Simulation summary

formula, case, functional, remark, result
one chlorine atom introduced into the amorphous Ta₄N₅ structure, "one simulation cell, energetically preferred site, four Ta atoms at 2.43, 2.57, 2.72 and 3.11 Å, ZPE neglected", DFT-r2SCAN, "not checked against measurements; a cell of the glass isn't fully settled; a most stable site has a host atom moved to another place, and a lower one may have been missed; a learned potential made the glass", "solution energy E_sol at the lowest-energy site (per atom, referenced to Cl₂ gas) -1.03 eV"
"gallium zinc oxide (amorphous, 2 Ga per 1 Zn)", "96 O atoms, quenched sample no. 4, free of defects", r2SCAN with semicore states, such values missed their lab check; a learned potential made the glass, mean abs(C_Q) of O-17 over all sites 4.75 MHz; average magnitude of C_Q(¹⁷O) for the 4 O atoms bonded to 2 metals 4.87 MHz; average magnitude of C_Q(¹⁷O) for the 80 O atoms bonded to 3 metals 5.12 MHz; average magnitude of C_Q(¹⁷O) for the 12 O atoms bonded to 4 metals 2.31 MHz
O₃ adsorbed on a β-Si₃N₄(101̄0) surface terminated with 4.5 NH₂ nm⁻² and 4.5 NH nm⁻², "molecular adsorption, coverage 0.76 nm⁻²", r2SCAN+rVV10, "the gap nearly closes, so it's sensitive to the cell and method; at best metastable, as a reacted form is lower in r2SCAN+rVV10", sum of the net atomic Bader charges over the adsorbate -0.58 e; vacuum level shift upon adsorption 0.57 eV; absolute Hirshfeld spin moment of the adsorbate 0.62 μB
reaction Ir(C2H4)2(acac)* → Ir(CH3C(O)CHC(CH2)O)(C2H4)2* + H* on Ir(100), acac: acetylacetonate, optB88-vdW//rev-vdW-DF2, the same calculation in rev-vdW-DF2 missed its lab check; it probably has a faster way to split, Ea from the adsorbed reactant 0.69 eV; transition-state energy relative to the gas-phase reactant -2.77 eV
2H-aluminium nitride, "(Li_Al + Ga_Al) complex, charge +1, spin 3/2, about Cs symmetry, nucleus: N with 3 Al at 1.89 to 1.92 Å and 1 Li at 2.09 Å, with the most spin, mean of 2 alike", DFT-HSE06, -, p-projected spin magnetization within the atom's PAW sphere 0.479 electrons
α-quartz silicon(IV) oxide, "(Sn_Si + Al_Si) complex, total magnetic moment 0 μB for q = -1 and 1 μB for q = -2", DFT-HSE06, the same atoms are lower as another defect; the pair isn't bound at some charges; from an extrapolated curve; such values missed their lab check, "energy released on relaxing charge state -2 from the equilibrium geometry of charge state -1 to its own 2.04 eV; Huang–Rhys factor for lattice relaxation after the charge-state change -1 → -2, evaluated in charge state -2 68"
Si_Hf substitutional defect in the TiN(111)/m-HfO₂(001)/TiN(111) heterostructure, "2.4 Å from the electrode's outer plane at interface 1, at a site bonded to 6 O, 6.3×10¹³ per cm²", LAK, one site in one model; the defect moves or rebonds away from this site; not checked against measurements, formation energy ΔE_form at μe = electrode Fermi energy (reference phases: Si and HCP Hf) 3.24 eV
alpha-aluminum(III) oxide, "Siᵢ, +2 charge state, 1 × 10²⁰ defects per cm³, excluding phonon scattering by free carriers", PBEsol (partly with r2SCAN force constants) + T-matrix and Boltzmann transport, the same calculation in r2SCAN missed its lab check on dopants that give free carriers; the defect's scattering is probably a little low, in-plane (⊥ c) lattice thermal conductivity at room temperature 23.7 W m-1 K-1; lattice contribution to the thermal conductivity in the c direction at room temperature 24.1 W m-1 K-1